Simulation summary

1. cubic Cd3AgZn4 in Im-3m, No. 229: vdW-DF2 (remark: doubtful: it includes the strain energy of another functional's geometry) excess enthalpy over a mechanical mixture of Pm-3m AgZn and Pm-3m CdZn 12.32 meV per atom